* low-cristobalite SiO2(101) (single-silanol coverage: 4.9 nm⁻²), band of the O-H stretch of OH bonded to Hf (the highest in wavenumber of 3 such; one mode per cell) at the reacting site before the step Hf-O-H* + ZrCl4 → Hf-O-ZrCl3* + HCl (earlier: HfCl4 binds at O-H and loses Cl as HCl, then H2O replaces the grafted group's Cl with OH, releasing HCl (three times)), 1.6 nm² per periodic cell: r2SCAN+rVV10 (remark: such values missed their lab check in r2SCAN+rVV10) harmonic wavenumber 3928 cm-1, anharmonic wavenumber estimated from a Morse potential 3743 cm-1, harmonic frequency with H replaced by D 2864 cm-1
* H-terminated Si(110) (apart from the reaction site), band of the scissor of PH2 bonded to Si (one mode per cell) at the reacting site after the step PH3(g) → PH2* + H* (at two bonded surface atoms (bare Si and bare Si)), 1.3 nm² per periodic cell: rev-vdW-DF2 (remark: the product may have lower forms) harmonic wavenumber 1045 cm-1